We ran GGA-PBEsol on V2RhGa (I4/mmm) and found that its elastic constant C33 is 286.8 GPa, its elastic constant C44 is 130.2 GPa, its Poisson's ratio (Voigt–Reuss–Hill average) is 0.333, its polycrystalline longitudinal elastic wave velocity v_l is 6.041 km s⁻¹, its transverse elastic wave velocity in the polycrystal is 3.026 km s⁻¹ and its Debye temperature from elastic constants is 427.7 K. When Hf2RhAl3 (R-3m, No. 166) is calculated with HSE, the elastic constant C33 is 302.6 GPa, the elastic constant C44 is 102.6 GPa and the Poisson's ratio (Voigt–Reuss–Hill average) is 0.233. When Ti6PtGe2 (P-62m, No. 189) is calculated with GGA-PBEsol, the elastic constant C33 is 176.1 GPa, the elastic constant C44 is 90.78 GPa, the Poisson's ratio (Voigt–Reuss–Hill average) is 0.297, the polycrystalline longitudinal elastic wave velocity v_l is 5.774 km s⁻¹, the transverse elastic wave velocity in the polycrystal is 3.103 km s⁻¹ and the Debye temperature from elastic constants is 409.1 K. We ran GGA-PBEsol on AlB2-type YB2 (P6/mmm, No. 191) and found that its elastic constant C33 is 350.3 GPa, its elastic constant C44 is 171.8 GPa, its Poisson's ratio (Voigt–Reuss–Hill average) is 0.146, its polycrystalline longitudinal elastic wave velocity v_l is 8.640 km s⁻¹, its transverse elastic wave velocity in the polycrystal is 5.561 km s⁻¹ and its Debye temperature from elastic constants is 797.9 K. We ran GGA-PBEsol on Ta2CuPtPd12 (I4/mmm, No. 139) and found that its elastic constant C33 is 289.7 GPa, its elastic constant C44 is 121.4 GPa, its Γ-point frequency of the computational cell's topmost phonon branch is 222.3 1/cm, its Poisson's ratio (Voigt–Reuss–Hill average) is 0.336, its polycrystalline longitudinal elastic wave velocity v_l is 4.935 km s⁻¹ and its transverse elastic wave velocity in the polycrystal is 2.455 km s⁻¹. When Y3RhGa3Si2 (P-62m) is calculated with GGA-PBEsol, the elastic constant C33 is 196.7 GPa, the elastic constant C44 is 95.87 GPa, the Poisson's ratio (Voigt–Reuss–Hill average) is 0.230, the polycrystalline longitudinal elastic wave velocity v_l is 5.643 km s⁻¹, the transverse elastic wave velocity in the polycrystal is 3.343 km s⁻¹ and the Debye temperature from elastic constants is 415.7 K. When NbAu4 (I4/m, No. 87) is calculated with GGA-PBEsol, the elastic constant C33 is 217.1 GPa, the elastic constant C44 is 42.92 GPa, the Poisson's ratio (Voigt–Reuss–Hill average) is 0.421, the polycrystalline longitudinal elastic wave velocity v_l is 3.672 km s⁻¹, the transverse elastic wave velocity in the polycrystal is 1.358 km s⁻¹ and the Debye temperature from elastic constants is 178.7 K. We ran r²SCAN on Ta2Pt (I4/mcm, No. 140) and found that its elastic constant C33 is 509.0 GPa, its elastic constant C44 is 117.4 GPa, its Poisson's ratio (Voigt–Reuss–Hill average) is 0.304, its polycrystalline longitudinal elastic wave velocity v_l is 4.784 km s⁻¹, its transverse elastic wave velocity in the polycrystal is 2.540 km s⁻¹ and its Debye temperature from elastic constants is 325.1 K. We ran GGA-PBEsol on RhCoCu2Al6 (P3m1, No. 156) and found that its elastic constant C33 is 267.7 GPa, its elastic constant C44 is 77.56 GPa, its Poisson's ratio (Voigt–Reuss–Hill average) is 0.248, its polycrystalline longitudinal elastic wave velocity v_l is 6.748 km s⁻¹, its transverse elastic wave velocity in the polycrystal is 3.908 km s⁻¹ and its Debye temperature from elastic constants is 531.0 K. We ran GGA-PBEsol on ZrV2Ga4 (I4/mmm, No. 139) and found that its elastic constant C33 is 263.3 GPa, its elastic constant C44 is 94.53 GPa, its Poisson's ratio (Voigt–Reuss–Hill average) is 0.227, its polycrystalline longitudinal elastic wave velocity v_l is 6.094 km s⁻¹, its transverse elastic wave velocity in the polycrystal is 3.623 km s⁻¹ and its Debye temperature from elastic constants is 484.4 K. When Sc4NiCu2Ga (R-3m, No. 166) is calculated with GGA-PBEsol, the elastic constant C33 is 182.7 GPa, the elastic constant C44 is 42.56 GPa, the Poisson's ratio (Voigt–Reuss–Hill average) is 0.311, the polycrystalline longitudinal elastic wave velocity v_l is 5.393 km s⁻¹, the transverse elastic wave velocity in the polycrystal is 2.825 km s⁻¹ and the Debye temperature from elastic constants is 368.8 K. We ran GGA-PBEsol on Pd3AuP8 (R-3, No. 148) and found that its elastic constant C33 is 227.8 GPa, its elastic constant C44 is 96.71 GPa and its Poisson's ratio (Voigt–Reuss–Hill average) is 0.294. We ran GGA-PBEsol on LaRh2CoGa4 (R-3m, No. 166) and found that its elastic constant C33 is 157.8 GPa, its elastic constant C44 is 65.12 GPa, its Poisson's ratio (Voigt–Reuss–Hill average) is 0.298, its polycrystalline longitudinal elastic wave velocity v_l is 4.833 km s⁻¹, its transverse elastic wave velocity in the polycrystal is 2.592 km s⁻¹ and its Debye temperature from elastic constants is 338.9 K. When BaAg2Zn2 (I4/mmm) is calculated with GGA-PBEsol, the elastic constant C33 is 68.63 GPa, the elastic constant C44 is 21.14 GPa, the Poisson's ratio (Voigt–Reuss–Hill average) is 0.381, the polycrystalline longitudinal elastic wave velocity v_l is 3.191 km s⁻¹, the transverse elastic wave velocity in the polycrystal is 1.401 km s⁻¹ and the Debye temperature from elastic constants is 167.4 K. When CaAl2Se4 (I422) is calculated with GGA-PBEsol, the elastic constant C33 is 117.6 GPa, the elastic constant C44 is 24.38 GPa, the Poisson's ratio (Voigt–Reuss–Hill average) is 0.264, the polycrystalline longitudinal elastic wave velocity v_l is 4.071 km s⁻¹, the transverse elastic wave velocity in the polycrystal is 2.307 km s⁻¹ and the Debye temperature from elastic constants is 263.7 K. We ran GGA-PBEsol on La4Zn2O (I4/mmm) and found that its elastic constant C33 is 98.08 GPa, its elastic constant C44 is 10.54 GPa, its Poisson's ratio (Voigt–Reuss–Hill average) is 0.346, its polycrystalline longitudinal elastic wave velocity v_l is 3.679 km s⁻¹, its transverse elastic wave velocity in the polycrystal is 1.785 km s⁻¹ and its Debye temperature from elastic constants is 202.1 K. When Ni9Si2Sb (P4/mmm, No. 123) is calculated with rVV10, the elastic constant C33 is 273.9 GPa, the elastic constant C44 is 99.04 GPa and the Poisson's ratio (Voigt–Reuss–Hill average) is 0.305. We ran GGA-PBEsol on V4AuCuC2 (P-6m2, No. 187) and found that its elastic constant C33 is 309.8 GPa, its elastic constant C44 is 69.10 GPa, its Poisson's ratio (Voigt–Reuss–Hill average) is 0.310, its polycrystalline longitudinal elastic wave velocity v_l is 6.053 km s⁻¹, its transverse elastic wave velocity in the polycrystal is 3.174 km s⁻¹ and its Debye temperature from elastic constants is 466.5 K. We ran GGA-PBEsol on Ti3Cu2Ga (P4/mmm, No. 123) and found that its elastic constant C33 is 194.6 GPa, its elastic constant C44 is 96.74 GPa, its Poisson's ratio (Voigt–Reuss–Hill average) is 0.330, its polycrystalline longitudinal elastic wave velocity v_l is 5.605 km s⁻¹, its transverse elastic wave velocity in the polycrystal is 2.821 km s⁻¹ and its Debye temperature from elastic constants is 388.8 K. When Sn2SiGe3 (I-4m2, No. 119) is calculated with GGA-PBEsol, the elastic constant C33 is 94.59 GPa, the elastic constant C44 is 44.99 GPa, the Poisson's ratio (Voigt–Reuss–Hill average) is 0.248, the Vickers hardness predicted by an empirical model is 5.457 GPa, the polycrystalline longitudinal elastic wave velocity v_l is 4.571 km s⁻¹ and the transverse elastic wave velocity in the polycrystal is 2.647 km s⁻¹. When Mg2YCu2Ge2 (R-3m, No. 166) is calculated with GGA-PBEsol, the elastic constant C33 is 110.0 GPa, the elastic constant C44 is 55.64 GPa, the Poisson's ratio (Voigt–Reuss–Hill average) is 0.209, the polycrystalline longitudinal elastic wave velocity v_l is 5.271 km s⁻¹, the transverse elastic wave velocity in the polycrystal is 3.196 km s⁻¹ and the Debye temperature from elastic constants is 404.8 K. When CoAuSn2 (P-3m1, No. 164) is calculated with HSE, the elastic constant C33 is 227.0 GPa, the elastic constant C44 is 53.95 GPa and the Poisson's ratio (Voigt–Reuss–Hill average) is 0.324. When TaWMoSi6 (I4mm) is calculated with GGA-PBEsol, the elastic constant C33 is 505.4 GPa, the elastic constant C44 is 207.6 GPa, the Poisson's ratio (Voigt–Reuss–Hill average) is 0.175, the polycrystalline longitudinal elastic wave velocity v_l is 7.282 km s⁻¹, the transverse elastic wave velocity in the polycrystal is 4.568 km s⁻¹ and the Debye temperature from elastic constants is 626.5 K. We ran GGA-PBEsol on Cs2TaCl6 (P-3m1, No. 164) and found that its elastic constant C33 is 20.46 GPa, its elastic constant C44 is 4.36 GPa, its Poisson's ratio (Voigt–Reuss–Hill average) is 0.281, its polycrystalline longitudinal elastic wave velocity v_l is 2.363 km s⁻¹, its transverse elastic wave velocity in the polycrystal is 1.305 km s⁻¹ and its Debye temperature from elastic constants is 140.8 K. We ran r²SCAN on LaAlGe2 (P-3m1, No. 164) and found that its elastic constant C33 is 123.2 GPa, its elastic constant C44 is 47.60 GPa, its Poisson's ratio (Voigt–Reuss–Hill average) is 0.336, its polycrystalline longitudinal elastic wave velocity v_l is 4.351 km s⁻¹, its transverse elastic wave velocity in the polycrystal is 2.161 km s⁻¹ and its Debye temperature from elastic constants is 253.7 K. We ran GGA-PBEsol on Pt3Te2 (R32, No. 155) and found that its elastic constant C33 is 191.5 GPa, its elastic constant C44 is 31.09 GPa, its Poisson's ratio (Voigt–Reuss–Hill average) is 0.361, its polycrystalline longitudinal elastic wave velocity v_l is 3.597 km s⁻¹, its transverse elastic wave velocity in the polycrystal is 1.676 km s⁻¹ and its Debye temperature from elastic constants is 204.3 K. We ran GGA-PBEsol on Ni3B (I-4, No. 82) and found that its elastic constant C33 is 392.7 GPa, its elastic constant C44 is 100.9 GPa and its Poisson's ratio (Voigt–Reuss–Hill average) is 0.368. When PdPtGe (P3m1, No. 156) is calculated with GGA-PBEsol, the elastic constant C33 is 156.9 GPa, the elastic constant C44 is 67.63 GPa, the Poisson's ratio (Voigt–Reuss–Hill average) is 0.360, the polycrystalline longitudinal elastic wave velocity v_l is 4.201 km s⁻¹, the transverse elastic wave velocity in the polycrystal is 1.966 km s⁻¹ and the Debye temperature from elastic constants is 263.0 K. We ran rVV10 on ZnAl2SiAs4 (I-42m, No. 121) and found that its elastic constant C33 is 100.7 GPa, its elastic constant C44 is 52.11 GPa, its Poisson's ratio (Voigt–Reuss–Hill average) is 0.244, its polycrystalline longitudinal elastic wave velocity v_l is 5.438 km s⁻¹, its transverse elastic wave velocity in the polycrystal is 3.163 km s⁻¹ and its Debye temperature from elastic constants is 366.5 K. When Be2GeSiP4 (I-4, No. 82) is calculated with GGA-PBEsol, the elastic constant C33 is 162.7 GPa, the elastic constant C44 is 81.16 GPa, the Poisson's ratio (Voigt–Reuss–Hill average) is 0.212, the polycrystalline longitudinal elastic wave velocity v_l is 7.857 km s⁻¹, the transverse elastic wave velocity in the polycrystal is 4.749 km s⁻¹ and the Debye temperature from elastic constants is 608.1 K. When Cs2MoOCl5 (I4mm, No. 107) is calculated with GGA-PBEsol, the elastic constant C33 is 18.74 GPa, the elastic constant C44 is 7.29 GPa, the largest local magnetic moment (spin contribution) is 0.443 μB, the Poisson's ratio (Voigt–Reuss–Hill average) is 0.272, the polycrystalline longitudinal elastic wave velocity v_l is 2.322 km s⁻¹ and the transverse elastic wave velocity in the polycrystal is 1.298 km s⁻¹. When RhPt2Zn3 (P4/mmm) is calculated with GGA-PBEsol, the elastic constant C33 is 268.1 GPa, the elastic constant C44 is 105.9 GPa and the Poisson's ratio (Voigt–Reuss–Hill average) is 0.391.